Calculated properties

BaCu₂PAs [I4mm], (100)-oriented surface, 8.2 Å film / GGA-PBEsol / mean distance to the nearest neighbour: 2.507 Å / distance between the film's outermost nuclei: 6.546 Å / shortest distance between two atoms: 2.239 Å
RbInTe₂, (101) thin film, about 8 Å thick, with Cs for the outermost Rb / GGA-PBEsol / mean distance to the nearest neighbour: 2.959 Å / height between the outermost atoms: 6.941 Å / distance from a replaced site to the nearest atom of the rest of the film: 3.729 Å
ordered In₀.₈Ga₀.₂Bi [I4̄m2], (100)-oriented surface, 4.8 Å film / GGA-PBE / mean distance to the nearest neighbour: 2.884 Å / distance between the film's outermost nuclei: 3.235 Å / shortest distance between two atoms: 2.756 Å
CoVP₂ [P6₃/mmc], (112̄0)-oriented surface, 8.2 Å film / GGA-PBE / mean distance to the nearest neighbour: 2.218 Å / distance between the film's outermost nuclei: 7.034 Å / shortest distance between two atoms: 2.116 Å
SnGeO4 [Cmmm], (010) surface, 10.0 Å film / GGA-PBE / mean distance to the nearest neighbour: 1.957 Å / distance between the film's outermost nuclei: 9.129 Å / shortest distance between two atoms: 1.873 Å
Ta₂VC₃ [Immm], (001)-oriented surface, 9.1 Å film / LDA / mean distance to the nearest neighbour: 2.094 Å / distance between the film's outermost nuclei: 7.553 Å / shortest distance between two atoms: 2.050 Å
ordered W₀.₅Mo₀.₅N [P3m1], (112̄0)-oriented surface, 4.4 Å film / GGA-PBEsol / mean distance to the nearest neighbour: 1.955 Å / distance between the film's outermost nuclei: 3.163 Å / shortest distance between two atoms: 1.916 Å
Sn2SeS3, sheet / GGA-PBE / mean distance to the nearest neighbour: 2.625 Å / height between the outermost atoms: 3.290 Å / lattice constant a: 7.481 Å / mean distance from Se to its 3 nearest neighbours: 2.715 Å / mean distance from S to its 3 nearest neighbours: 2.608 Å
MgTe, (001) thin film, about 12 Å thick, with Se for the outermost Te / GGA-PBE / mean distance to the nearest neighbour: 2.721 Å / height between the outermost atoms: 8.915 Å / distance from a replaced site to the nearest atom of the rest of the film: 2.650 Å
tetragonal ZrOS, (101)-oriented surface, 9.3 Å film / r²SCAN / mean distance to the nearest neighbour: 2.272 Å / distance between the film's outermost nuclei: 10.23 Å / shortest distance between two atoms: 2.009 Å
TaWN2 [P3m1], (11-20) surface, 9.0 Å film / LDA / mean distance to the nearest neighbour: 1.990 Å / distance between the film's outermost nuclei: 7.968 Å / shortest distance between two atoms: 1.895 Å
ordered CdSe₀.₅Te₀.₅ [P3m1], (112̄0)-oriented surface, 11.3 Å film / GGA-PBE / mean distance to the nearest neighbour: 2.687 Å / distance between the film's outermost nuclei: 9.721 Å / shortest distance between two atoms: 2.593 Å
ZnSnO₃ [C2/m], (001)-oriented surface, 18.0 Å film / GGA-PBE / mean distance to the nearest neighbour: 1.974 Å / distance between the film's outermost nuclei: 16.65 Å / shortest distance between two atoms: 1.891 Å
TaMoN2 [P63/mmc], (11-20) surface, 4.4 Å film / GGA-PBE / mean distance to the nearest neighbour: 2.088 Å / distance between the film's outermost nuclei: 2.791 Å / shortest distance between two atoms: 2.035 Å
LuNi₂B₂C [I4/mmm], (100)-oriented surface, 3.5 Å film / GGA-PBE / mean distance to the nearest neighbour: 1.806 Å / distance between the film's outermost nuclei: 2.025 Å / shortest distance between two atoms: 1.477 Å
double perovskite Sr₂MgWO₆ [I4/m], (100)-oriented surface, 11.1 Å film / GGA-PBEsol / mean distance to the nearest neighbour: 2.004 Å / distance between the film's outermost nuclei: 10.62 Å / shortest distance between two atoms: 1.810 Å